Crystal  Symmetry  Method  B_0 [GPa]
Sr5Si3  I4/mcm  r²SCAN  34